crystal & symmetry & system & method & remark & magnetic moment [μB/atom] \\
\hline
IrFe8 & I4/mmm, no. 139 & - & optPBE-vdW & doubtful & 0.01 \\
ZrMn2B2 & I4/mmm, no. 139 & (100)-oriented surface, 8.4 Å slab & r²SCAN & - & 0.88 \\
Fe2Ni3Cu & P4/mmm & - & GGA-PBEsol & - & 1.10 \\
orthorhombic GdCrO3 & - & (001)-oriented surface, 10.5 Å slab & GGA-PBEsol & not the ground state & 2.00 \\
Sc6ReO12 & R-3, no. 148 & - & HSE & - & 0.05 \\
MnAu2Ag & I-4m2, no. 119 & - & TASK & - & 1.15 \\
monoclinic VTe2 & C2/m, no. 12 & 2D slab, 1-layer-thick film & LDA & - & 0.34 \\
Ni3Sn-type UPt3 & - & - & r²SCAN & - & 0.46 \\